Simulation summary

an In vacancy near the interface of Al2O3 on In0.5Ga0.5As(110), 2.6 Å into the In0.5Ga0.5As from interface 2, the lower (110) face of In0.5Ga0.5As against Al2O3, at a site bonded to 4 As by HISS (remark: one site in one model; one charge is only metastable; includes a wider rearrangement of the stack; the defect moves or rebonds away from this site; not converged with the cell's size; a charge may be bound only by the small cell; an unsure charge correction; the same calculation in HSE06 missed its lab check) -> transition level above valence band of In0.5Ga0.5As (-1/-3) 0.97 eV